DFT results

Q: What does DFT (PBEsol) give for the (10-10) surface of NiAs-type MnSb (space group P63/mmc) (7.1 Å film)?
A: The DOS within ~0.2 eV of EF is 0.602 states/eV per atom, the spin polarization near the Fermi level is 7.46 % and the highest spin moment of any atom is 3.375 μB.

Task: estimate the DFT (PBEsol) result for a (0 1 0)-oriented VCr3B3C surface (space group Amm2, No. 38) (t_film = 5.9 Å) (remark: doubtful).
Answer: DOS within ~0.2 eV of EF 0.809 states/eV per atom

Q: What does DFT (PBEsol) give for a (1 1 0)-oriented TiTaC2 surface (space group P4/mmm, No. 123) (t_film = 8.8 Å)?
A: The DOS within ~0.2 eV of EF is 0.222 states/eV per atom.

Task: estimate the DFT (PBE) result for a (1 1 0)-oriented TiNbCN surface (space group P4/mmm, No. 123) (t_film = 8.7 Å).
Answer: DOS within ~0.2 eV of EF 0.404 states/eV per atom